At the r2SCAN molecular dynamics level, the recoil ejection of Cl from the surface of Cl-modified W(110) (1.2 Cl nm⁻² added to the bare surface) (T = 0 K, cell area A = 0.85 nm², outward recoil ⊥ surface, outermost Cl bound to 3 substrate W atoms) (remark: not checked against measurements) shows an outward kinetic energy of escaped chlorine (estimated, 4.43 eV recoil) of 0.12 eV and an outward kinetic energy of escaped chlorine (estimated, 6.26 eV recoil) of 1.97 eV.

According to r2SCAN molecular dynamics, the recoil ejection of Cl from the surface of initially bare Ru(0001), then modified (added Cl: 4.0 per nm²) (kick along the outward normal to the Cl atom, which has 3 Cl-Ru bonds to the surface and is outermost, 0.76 nm² cell at 0 K) (remark: not checked against measurements) has an outward kinetic energy of escaped chlorine (estimated, 4.087 eV recoil) of 0.13 eV and an outward kinetic energy of escaped chlorine (estimated, 5.775 eV recoil) of 1.82 eV.

According to r2SCAN molecular dynamics, the recoil ejection of Cl from the surface of slab of Si(100)-(2×1) with the dimer atoms capped by one OH each along one side of the row and one H each along the other, and 2.5 OH per nm² subsequently exchanged for Cl (outward normal impulse on the chlorine atom, bound to 1 surface silicon atom and recessed 0.16 Å from the highest atom, 1.18 nm² simulation cell at 0 K) (remark: not checked against measurements) has an outward kinetic energy of escaped chlorine (estimated, 5.048 eV recoil) of 0.14 eV and an outward kinetic energy of escaped chlorine (estimated, 6.057 eV recoil) of 1.38 eV.

According to r2SCAN molecular dynamics, the recoil ejection of Cl from the surface of α-cristobalite SiO2(101) with 4.9 single silanols per nm², then modified (added HCl: 1.2 per nm²) (kick along the outward normal to the Cl atom, which has no covalent bonds to the surface and is outermost, 1.63 nm² cell at 0 K) (remark: not checked against measurements) has an outward kinetic energy of escaped chlorine (estimated, 6.161 eV recoil) of 0.05 eV, an outward kinetic energy of escaped chlorine (estimated, 6.5 eV recoil) of 0.39 eV and an outward kinetic energy of escaped chlorine (estimated, 8.202 eV recoil) of 2.11 eV.